Within PBEsol, orthorhombic CoPt2Al2 (space group Imm2) is found to have a calculated band gap of 0.00 eV.
Within PBEsol, orthorhombic Ni2BC (space group Amm2) ((1+1) SL) is found to have a cell volume per atom of 7.9 A^3/atom.
Within MACE-MPA-0 (machine-learned potential), orthorhombic BaSrCuO3 (space group Pmmn) ((2+2) SL) is found to have a cell volume per atom of 16.2 A^3/atom.
hexagonal NaBC (space group P63/mmc) was studied in SevenNet-l3i5 (machine-learned potential), where its cell volume per atom equals 9.6 A^3/atom.
hexagonal Hf3Zr3FeSe2 (space group P-62m) ((1+1) SL) was studied in rVV10, where its enthalpy of formation equals -0.61 eV/atom.
L12 Ni3Ge (space group Pm-3m) was studied in LAK, where its calculated band gap equals 0.00 eV.
tetragonal Mn2Co4AlGe (space group P4/mmm) ((1+1) SL) was studied in r2SCAN, where its DOS within ~0.4 eV of EF equals 0.513 states/eV per atom, its spin polarization near EF equals 38.79 % and its maximum spin magnetic moment on a single atom equals 2.999 μB.
Within r2SCAN, orthorhombic Al2SeS (space group Cmmm) ((3+3) SL) is found to have a cell volume per atom of 18.8 A^3/atom.